DFT results

We ran r2SCAN on tetragonal Rh₈Ir in I4/mmm and found that its D(EF) is 1.11 per eV per atom. We ran r2SCAN on orthorhombic Pt₃SnBi₂ in Cmcm and found that its D(EF) is 0.42 per eV per atom. When tetragonal Mg₃In₂Bi in P4/mmm is calculated with r2SCAN, the D(EF) is 0.39 per eV per atom. We ran r2SCAN on triclinic Ru₄Rh₇Pt in P-1 and found that its D(EF) is 1.14 per eV per atom. We ran r2SCAN+rVV10 on tetragonal LaScAs in P4/nmm and found that its D(EF) is 0.45 per eV per atom. When Ni2IrZn6 in P-3m1 is calculated with r2SCAN, the D(EF) is 0.45 per eV per atom. We ran r2SCAN on orthorhombic VW₃Mo₈ in Immm and found that its D(EF) is 0.49 per eV per atom. When monoclinic Sc₆AsSe₃S₂ in C2/m is calculated with r2SCAN, the D(EF) is 0.47 per eV per atom. When La2Pd4AuSb3 in P-4m2 is calculated with r2SCAN, the D(EF) is 0.36 per eV per atom. When tetragonal NbPd₉Al₂ in P4/mmm is calculated with r2SCAN, the D(EF) is 0.35 per eV per atom. When Pd3Au7 in C2/m is calculated with r2SCAN, the D(EF) is 0.29 per eV per atom. When orthorhombic TiFe₆Si₅ in Immm is calculated with r2SCAN, the D(EF) is 0.040 per eV per atom.